According to GGA-PBE, Cd₄S₃SnTe₂ in I4mm has a formation energy per atom of -0.36 eV/atom.
According to DFT-LDA, MoS₆Sn₂ in C2/m ((001) biaxial strain, ε = -3.6%) (remark: doubtful: the run may have ended in a false, metastable or unconverged electronic or spin state) has a spin polarization around the Fermi energy of 5.44 % and a highest spin moment of any atom of 0.131 Bohr magnetons.
At the SevenNet-0 (machine-learned potential) level, ordered Ba₀.₅Sr₀.₅ZrO₃ in Cmmm shows a cell volume per atom of 15.0 A^3/atom.
According to r2SCAN meta-GGA, an ultrathin sheet of arsenic(III) selenide (As₂Se₃) (+0.8% in-plane biaxial strain) (remark: doubtful: it relaxed to a cell whose proportions differ from the given one's by over 8%) has a wavenumber of the lowest-lying optical phonon at the Brillouin zone centre (negative if imaginary) of 24.51 cm^-1.
According to MACE-MPA-0 (machine-learned potential), ordered In₀.₄Ga₀.₆P₀.₄As₀.₆ in Cm (+1.5% (010) biaxial strain, out-of-plane dimension fixed) has an E(ε) − E(0) of 5.101 meV/atom and an average in-plane normal stress (+ tensile, − compressive) of 2.121 GPa.
According to SevenNet-l3i5 (machine-learned potential), SnSiC2 in P63mc has a bulk modulus B0 of 154 GPa.
According to GGA-PBEsol, Ga4P3As in Cm has a computed lowest direct bandgap of 1.324 eV.
At the r2SCAN meta-GGA level, hafnium dioxide (HfO₂) in C2/m ((100) biaxial strain, ε = +1.6%) shows a me* of 2.14 m_0.
According to AM05, L12 FeNi₃ in Pm3̄m (+2.4% (001) biaxial strain, out-of-plane dimension fixed) has a net magnetization of 1.20 μB per atom. Measurements on unstrained FeNi3 (Cu3Au type, Pm-3m) find a saturation moment per atom of 1.2 μB (0 K, ordered state).
According to GGA-PBEsol, Al₂CoIr in P2₁ has a ρ_calc of 9.776 g/cm3, an average nearest-neighbor distance of 2.416 angstrom, a lattice parameter a of 4.681 angstrom, a cell parameter along the b axis of 4.716 angstrom, a unit-cell edge length c of 4.695 angstrom and a β angle of the conventional unit cell of 90.38 deg.
According to rev-vdW-DF2, GeNV₃ in Cmcm (under an applied pressure of 10 GPa) has a density of states N(E) averaged over approximately EF ± 0.2 eV of 0.718 states/eV per atom.
According to GGA-PBEsol, LiMnO₄Rh in Imma (under uniaxial strain of -2% in the [100] direction) has a net magnetization of 0.43 μB per atom.